r2SCAN+rVV10//rev-vdW-DF2 gives CH<sub>4</sub>_ads on ruthenium (10-15) (remark: the same calculation in rev-vdW-DF2 missed its lab check on binding energies) a ΔG<sub>ads</sub> (harmonic approximation, 200 °C, 10 Pa) of 0.48 eV, a ΔG<sub>ads</sub> (harmonic approximation, 300 °C, 10 Pa) of 0.66 eV and a ΔG<sub>ads</sub> (harmonic approximation, 400 °C, 10 Pa) of 0.84 eV.
optB88-vdW//rev-vdW-DF2 predicts that SiO adsorbed on Al/Ir-terminated IrAl(110) (remark: the same calculation in rev-vdW-DF2 missed its lab check on binding energies; a pose that displaces a surface atom is lower) has a ΔG<sub>ads</sub> (harmonic approximation, 200 °C, 10 Pa) of -1.48 eV, a ΔG<sub>ads</sub> (harmonic approximation, 300 °C, 10 Pa) of -1.24 eV and a ΔG<sub>ads</sub> (harmonic approximation, 400 °C, 10 Pa) of -1.01 eV.
RPBE//rev-vdW-DF2 gives C2H4 adsorbed on Al/Co-terminated CoAl(110) (remark: the same calculation in rev-vdW-DF2 missed its lab check on binding energies) a ΔG<sub>ads</sub> (harmonic approximation, 200 °C, 10 Pa) of 0.62 eV, a ΔG<sub>ads</sub> (harmonic approximation, 300 °C, 10 Pa) of 0.88 eV and a ΔG<sub>ads</sub> (harmonic approximation, 400 °C, 10 Pa) of 1.13 eV.
optB88-vdW//rev-vdW-DF2 predicts that Al(N(CH3)2)2(CH3) adsorbed on Al-terminated Al3Ti(110) (remark: the same calculation in rev-vdW-DF2 missed its lab check on binding energies) has a ΔG<sub>ads</sub> (harmonic approximation, 200 °C, 10 Pa) of -0.99 eV, a ΔG<sub>ads</sub> (harmonic approximation, 300 °C, 10 Pa) of -0.66 eV and a ΔG<sub>ads</sub> (harmonic approximation, 400 °C, 10 Pa) of -0.33 eV.